Simulation summary

Calculations on C14H8N2Se3 [Pca2_1, no. 29] (pressurized to 2 GPa) with r²SCAN+D4 yield a calculated energy gap of 1.39 eV.

With hybrid DFT (HSE06), we obtain for Cr1 Cu2 Se4 [I-42m, no. 121] (-1% [001] uniaxial strain) a calculated energy gap of 0.89 eV.

With MS-PBEl, we obtain for Zn2Ta3O8 [C2/m] a calculated energy gap of 0.00 eV.

With hybrid DFT (HSE06), we obtain for Co3 Lu2 Ni1 Si4 [I2_12_12_1, no. 24] a calculated energy gap of 0.00 eV.